gaseous OsH3, name: osmium trihydride by PBE0-D3(BJ)//ωB97X-D3(BJ) (remark: not checked against measurements; a ground state's spin is unsure) → adiabatic electron affinity 1.07 eV, vertical detachment energy of the anion 1.81 eV
surface decomposition of CO2* to CO* + O* on the Si termination of tetragonal-phase MoSi2(112) by rev-vdW-DF2 → r(O···C) of the scissile bond in the transition structure 2.08 Å, TS imaginary mode frequency with a frozen slab (absolute value) 244 cm⁻¹, total net Bader charge of the adsorbed species in the TS geometry -1.56 e, zero-point energy correction to the forward activation energy -0.05 eV
polar o-phase of HfO2 (Pca2_1) with Sn substituting 3.12% of the cations and 3.12% of the O sites left vacant without charge compensation, zero external stress, single Hf31SnO62 SQS cell, concerted ferroelectric switching by O migration across the cation layers via Pbcm by DFT-LDA (remark: not checked against measurements) → barrier height for polarization switching 164.5 meV per formula unit, ΔE between final and initial polarization states, E_final − E_initial, with dopants kept on their original sites 37.8 meV per formula unit, Psp (half the switching charge along c) 68.9 μC/cm²
Sc-doped layered hexagonal AlN (25% of cation sites, layers held flat), epitaxially strained to the (0001) plane of the wurtzite phase at +2% biaxial strain, single Al36Sc12N48 SQS by r2SCAN+rVV10 (remark: not checked against measurements) → a lattice parameter 3.285 Å, c-axis length 4.375 Å